Computed values

H₃PO₄ + Ge(OH)₂(GeH₃)₂ → P(O)(OH)₂(OGe(OH)₂(GeH₃)) + GeH₄ in water, pure water as a continuum only, non-dissociated solutes at 1 mol/L
functional: DLPNO-CCSD(T)/CBS//B3LYP-D4 plus ωB97M-V/SMD solvation
remark: checked against only a few measurements
reaction free energy at 25 °C: -29.9 kJ/mol

the aqueous reaction Si(CH3)(OSiH3)3 + H2O2 → Si(OCH3)(OSiH3)3 + H2O, undissociated molecules at 1 mol/L in pure water, no explicit solvent
functional: ωB97M-V/SMD//B3LYP-D4
remark: checked against only a few measurements
reaction free energy at 25 °C: -322.6 kJ/mol
electronic reaction energy ΔE: -341.7 kJ/mol

the aqueous reaction SiF3(N(SiH3)2) + H2O → SiF3(OH) + SiH3(NHSiH3), undissociated molecules at 1 mol/L in pure water, no explicit solvent
functional: PBE0-D3(BJ)/SMD//B3LYP-D4
remark: checked against only a few measurements
reaction free energy at 25 °C: -36.5 kJ/mol

aqueous-phase reaction between HCl and Sn(OH)₃(OGa(OH)₂(H₂O)) producing GaCl(OH)₂(H₂O) and Sn(OH)₄, pure water as a continuum only, non-dissociated solutes at 1 mol/L
functional: PBE0-D3(BJ)/SMD//B3LYP-D4
remark: checked against only a few measurements
reaction free energy at 25 °C: -67.7 kJ/mol

the aqueous reaction SiF(CH3)2(OSiH3) + H2O → SiF(OH)(CH3)2 + SiH3(OH), undissociated molecules at 1 mol/L in pure water, no explicit solvent
functional: DLPNO-CCSD(T)/CBS//B3LYP-D4 plus ωB97M-V/SMD solvation
remark: checked against only a few measurements
reaction free energy at 25 °C: 7.5 kJ/mol

solution-phase reaction NH₂OH + GeH₂(GeH₃)₂ → GeH₂(GeH₃)(ONH₂) + GeH₄ (solvent: water), pure water as a continuum only, non-dissociated solutes at 1 mol/L
functional: PBE0-D3(BJ)/SMD//B3LYP-D4
remark: checked against only a few measurements
reaction free energy at 25 °C: 27.8 kJ/mol

solution-phase reaction H₂O + Si(OH)₃(SiH₃) → Si(OH)₄ + SiH₄ (solvent: water), pure water as a continuum only, non-dissociated solutes at 1 mol/L
functional: ωB97M-V/C-PCM//B3LYP-D4
remark: checked against only a few measurements
reaction free energy at 25 °C: -133.7 kJ/mol

HF + Zn(OH)(OGa(OH)₂(H₂O))(H₂O)₂ → Ga(OH)₃(H₂O) + ZnF(OH)(H₂O)₂ in aqueous solution, pure water as a continuum only, non-dissociated solutes at 1 mol/L
functional: PBE0-D3(BJ)/SMD//B3LYP-D4
remark: checked against only a few measurements; the continuum hydrates HF too weakly
reaction free energy at 25 °C: 18.4 kJ/mol